Computed values

crystal  space group  functional  remark  formation energy per atom [eV per atom]
cubic NiAg7  Fm-3m, no. 225  HSE06  doubtful: it includes the strain energy of another functional's geometry  0.1
orthorhombic BaLu2O4  Cmcm, no. 63  LDA  doubtful: it includes the strain energy of another functional's geometry  -3.6
tetragonal RbLiCdSe2  I-4m2, no. 119  PET-MAD-S 1.6+D3(BJ) (machine-learned potential)  -  -1.2
rhombohedral Li3MoS3F3  R3, no. 146  HSE06  -  -1.7